{"formula": "tetragonal Mg₂ScAg", "sg": "P4mm", "xc": "LDA", "density of states within about 0.2 eV of the Fermi energy [states/eV per atom]": 0.593, "average Fermi velocity [10⁵ m/s]": 4.451}
{"formula": "rhombohedral TiSiC₂", "sg": "R3m", "xc": "LDA", "remark": "without LO-TO splitting", "maximum zone-center phonon frequency (no LO-TO splitting) [cm^-1]": 829}